Simulation summary

compound & system & functional & r(Sb-Ga), bond formed, in the product geometry [Å] & r(H-Sb), bond formed, in the product geometry [Å] \\
\hline
clean (110) face of GaSb & reaction SbH3(g) → SbH2* + H* (dissociative adsorption; SbH2 goes to the Ga atom and H to the Sb atom) at two bonded surface atoms (bare Ga and bare Sb), in-plane supercell area 1.58 nm² & r2SCAN+rVV10 & 2.65 & 1.77 \\